compound, space group, system, functional, remark, smallest-magnitude principal value of the ²⁹Si hyperfine tensor [MHz], ²⁹Si A-tensor principal component of second-largest magnitude [MHz], ²⁹Si HF tensor principal value Aii (largest in magnitude) [MHz]
diamond cubic silicon, Fd-3m, "Ag on a lattice site neighboring interstitial H, charge +1, spin 1/2, about C1 symmetry, nucleus: Si with 4 Si at 2.35 to 2.36 Å, 3.75 Å from the atom with the most spin", HSE06, the isotropic part lacks core polarization, -14.0, -14.6, -29.3
4H-silicon carbide, P63mc, "interstitial O, 4H polytype, charge +1, spin 1/2, about Cs symmetry, nucleus: Si with 1 O at 1.76 Å and 3 C at 1.83 to 1.86 Å, 2.55 Å from the atom with the most spin, mean of 2 alike", HSE06, the isotropic part lacks core polarization, -20.6, -20.9, -26.0